DFT-LDA run on CuPt-ordered Ga2PAs, point defect As_P (q = 0), 28 atoms per supercell, pure elements as reference (remark: doubtful: it includes the strain energy of another functional's geometry) finished: defect formation energy = 0.02 eV
r2SCAN+rVV10 run on tetragonal SrSi2, point defect V_Si (q = 0), 30-atom supercell, Sr-rich conditions (remark: doubtful: it includes the strain energy of another functional's geometry) finished: defect formation energy = 0.00 eV
DFT (PBEsol) run on AgCu2Al3 (P2/m), neutral Ag vacancy, 36-atom cell, from the pure elements finished: defect formation energy = 0.73 eV
AM05 run on FePdSi4 (R-3m), neutral Fe vacancy, 24-atom cell, from the pure elements (remark: doubtful: it includes the strain energy of another functional's geometry) finished: defect formation energy = 2.09 eV
r2SCAN meta-GGA run on Ge2STe (Cm), neutral Te vacancy, under -2% of biaxial strain in the (100) plane ({0001} on the underlying hexagonal axes), 36-atom cell, from the pure elements (remark: doubtful: it includes the strain energy of another functional's geometry) finished: defect formation energy = 1.85 eV
MS2 run on tetragonal gallium aluminum phosphide GaAl4P5 (I-4), point defect V_Al (q = 0), 30 atoms per supercell, pure elements as reference (remark: doubtful: it includes the strain energy of another functional's geometry) finished: defect formation energy = 5.46 eV
r2SCAN meta-GGA run on trigonal InAlPAs (P3m1), point defect V_As (q = 0) (site 3 of 3), 36 atoms per supercell, pure elements as reference (remark: doubtful) finished: defect formation energy = 4.57 eV
PBE+D3(BJ) run on Mo3WS5Se3 (P3m1), neutral S-on-Se antisite (site 2 of 3), 36-atom cell, from the pure elements finished: defect formation energy = -0.54 eV
MACE-MPA-0 (machine-learned potential) run on rhombohedral strontium hafnium antimonide SrHfSb2 (R-3m), point defect V_Hf (q = 0), 28 atoms per supercell, pure elements as reference finished: defect formation energy = 2.84 eV
r2SCAN+D3(BJ) run on tetragonal BaLiAgGeSe4 (I-4), point defect Li_i (q = 0), 32 atoms per supercell, pure elements as reference (remark: doubtful: it includes the strain energy of another functional's geometry) finished: defect formation energy = -0.22 eV
PET-OMat-S (machine-learned potential) run on orthorhombic Ga3PAs2 (Imm2), point defect P_Ga (q = 0) (next to 3 As and 1 P), 30 atoms per supercell, pure elements as reference finished: defect formation energy = 2.38 eV
DFT (PBEsol) run on B1 InN, point defect V_In (q = 0), 32-atom supercell, In-rich conditions finished: defect formation energy = 3.93 eV